DFT results

Formula, Case, Theory, Remark, Stable charge across the gap of amorphous In3GaZn2O8 [e]
vacant O site near the boundary between non-crystalline Al2O3 and non-crystalline In3GaZn2O8, "z = 0.4 Å into a-Al2O3 (z = 0 at interface 2), bonding neighbors: 2 Al, 2 Zn", HSE, one site in one model; shallow levels aren't counted; a lower structure may be missing, 2
an O vacancy near the interface of amorphous HfO2 on amorphous In3GaZn2O8, "3.4 Å into the amorphous HfO2 from interface 1, at a site bonded to 3 Hf", r²SCAN, one site in one model; shallow levels aren't counted; the defect moves or rebonds away from this site; a lower structure may be missing, 2